Simulation summary

zirconium phosphide ZrP2 (space group Pnma), (010) face, 5.2 Å thick by SevenNet-l3i5 (machine-learned potential) -> surface energy 1.17 J/m2
A-type Sc2O3, (0001) face, 16.7 Å thick by DFT (PBEsol) -> surface energy 0.61 J/m2
antifluorite Li2S (space group Fm-3m), (111) face, 13.2 Å thick by DFT (PBEsol) (remark: doubtful: it includes the strain energy of another functional's geometry) -> surface energy 0.39 J/m2
Pb5SeTe4 (space group C2/m), (100) face, 6.6 Å thick by PET-MAD-S 1.6 (machine-learned potential) -> surface energy 0.40 J/m2
Heusler TiRu2Al, (110) face, 17.0 Å thick by r2SCAN+SOC (remark: doubtful: it includes the strain energy of another functional's geometry) -> surface energy 2.46 J/m2
ilmenite-type ZnTiO3, (0001) face, 4.6 Å thick by rigid-ion Morse (force field) (remark: doubtful) -> surface energy 0.93 J/m2
InGaNSb (space group P3m1), (11-20) face, 7.7 Å thick by RPBE+D3 (remark: doubtful: it includes the strain energy of another functional's geometry) -> surface energy 0.31 J/m2
niobium arsenide NbAs2 (space group C2/m), (100) face, 8.1 Å thick by MS2 (remark: doubtful: it includes the strain energy of another functional's geometry) -> surface energy 1.67 J/m2